Computed values

8-formula-unit perovskite BaTiO₃ cell containing 1 In in place of Ti and 1 H on interstitial sites, zero-stress geometry in P1, lowest-energy atomic arrangement found, axes chosen so that apc ≤ bpc ≤ cpc | PBEsol on r2SCAN+rVV10 geometries (remark: not checked against measurements) | mean In Born charge Z* parallel to a: 4.14 e | mean Born effective charge Z*bb of In: 4.23 e | average c-axis Born charge of indium: 4.26 e | mean O Born charge Z* parallel to a: -2.89 e | mean Born effective charge Z*bb of O: -2.82 e | average c-axis Born charge of oxygen: -2.71 e